Calculated properties

MoVZr [Imma] / PBEsol+DMFT at 600 K with a fixed double counting, paramagnetic / PM-state E_gap (DMFT): 0.0 eV / m*/m_band (DMFT): 1.17 / DMFT-calculated electronic heat capacity coefficient per f.u.: 10.5 mJ/(mol K²) / largest unscreened (instantaneous) local moment along one axis within DMFT: 1.90 Bohr magnetons / largest long-lived local moment along one axis in paramagnetic DMFT: 0.29 Bohr magnetons
FeMn3Si4 [R3] / PBEsol+DMFT at 600 K with a fixed double counting, paramagnetic / PM-state E_gap (DMFT): 0.0 eV / m*/m_band (DMFT): 1.83 / DMFT-calculated electronic heat capacity coefficient per f.u.: 39.7 mJ/(mol K²) / largest unscreened (instantaneous) local moment along one axis within DMFT: 2.00 Bohr magnetons / largest long-lived local moment along one axis in paramagnetic DMFT: 0.74 Bohr magnetons